Simulation summary

potassium iodide (100) on a silicon(100) substrate, coincidence cell 3
functional: r2SCAN+rVV10
work of separation (WoS): 0.403 J/m^2
d_min (film–substrate): 2.78 Å
potential step due to the interface dipole: -1.75 eV

Ga1 Ge1 O3 (P-31m)
functional: HSE06 with spin-orbit coupling where it matters, at 300 K
HSE06 electron DOS mass: 0.30 m_e

zirconium triselenide monolayer/cobalt disilicide (110) interface
functional: r2SCAN+rVV10
remark: the sheet didn't stay whole
unrelaxed W_sep: 1.34 J/m^2
equilibrium interlayer distance d_eq: 2.15 Å
contact work function: 5.02 eV
vacuum level shift on adding the 2D layer: -0.0578 eV

film of ruthenium(0001) on zinc oxide (10−10)
functional: r2SCAN+rVV10 with HSE06 band edges
Schottky barrier Φ_n: 0.264 eV
measured: Ru on ZnO: Schottky barrier for electrons 0.76 eV (epitaxial MBE film on sapphire)

gold(111)/bismuth dioxide (100) interface
functional: r2SCAN+rVV10 with HSE06 band edges
remark: this method failed a lab check: a barrier's change between two metals on one substrate
Schottky barrier Φ_n: 0.334 eV
Schottky barrier Φ_p: 1.97 eV

AlOF (Pnma)
functional: r²SCAN
epitaxial strain on Ge(001) (best simple match): 10.8 %

Nb3Si2(110)/barium calcium tungstate (112) interface
functional: r2SCAN+rVV10 with HSE06 band edges
remark: this method failed a lab check: a barrier's change between two metals on one substrate
Schottky barrier Φ_n: 0.205 eV
Schottky barrier Φ_p: 4.04 eV

strontium stannate/silver tantalate interface, pseudomorphic on AgTaO3(001)
functional: a dielectric-dependent hybrid + SOC
valence band offset of SrSnO3 with respect to AgTaO3: -1.23 eV
theoretical band gap of SrSnO3: 4.67 eV
theoretical band gap of AgTaO3: 3.32 eV

zirconium trialuminide (001) on an α-W(100) substrate
functional: r2SCAN+rVV10
work of separation (WoS): 4.56 J/m^2
d_min (film–substrate): 2.49 Å
CPD: -0.242 eV

PtSn2(110) on a tantalum dioxide (101) substrate, coincidence cell 3
functional: r2SCAN+rVV10
work of separation (WoS): 1.26 J/m^2
d_min (film–substrate): 2.43 Å
CPD: 1.01 eV

Sr2SnS4(010)/orthorhombic barium titanate (010)
functional: r2SCAN+rVV10 with HSE06 band edges
valence band offset of Sr2SnS4 with respect to BaTiO3: 1.79 eV
conduction band offset of Sr2SnS4 with respect to BaTiO3: 1.86 eV

Fm-3m Al(111) on Pnma BiCuS2(001), fit 2
functional: r2SCAN+rVV10
remark: this method failed a lab check: work of separation
work of separation (WoS): 0.881 J/m^2

film of gold(111) on Sr-terminated strontium stannate (010)
functional: r2SCAN+rVV10 with HSE06 band edges
Schottky barrier Φ_n: 1.68 eV

antimony/InAlAs2(001) interface
functional: r2SCAN with HSE06 band edges
remark: this method failed a lab check: a barrier's change between two contacts on one III–V crystal; this method failed a lab check: a barrier's change between two nitrides or other such compounds on Si or Ge
Schottky barrier Φ_n: 0.378 eV
Schottky barrier Φ_p: 0.982 eV

aluminum phosphide (110)/Ba2OTe(001)
functional: r2SCAN+rVV10 with HSE06 band edges
valence band offset of AlP with respect to Ba2OTe: -0.816 eV
conduction band offset of AlP with respect to Ba2OTe: -0.966 eV

Ag2ZnSiS4(010)/bismuth oxytelluride (101)
functional: r2SCAN+rVV10 with HSE06 band edges
valence band offset of Ag2ZnSiS4 with respect to Bi2O2Te: -0.948 eV
conduction band offset of Ag2ZnSiS4 with respect to Bi2O2Te: 1.83 eV